{"compound": "La2NbAsO8", "space_group": "I-4m2", "system": "+2% biaxial (100) strain at constant perpendicular cell length", "method": "GGA-PBEsol", "static dielectric constant": 14}